DFT results

MoH₂/Mo(110) adsorption system by rev-vdW-DF2 → adsorbate net charge from Bader charge analysis -0.55 e, adsorption-induced work function change at a coverage of one adsorbate per 1.12 nm² -0.21 eV, top harmonic vibrational frequency of the adsorbed species 1297 cm^-1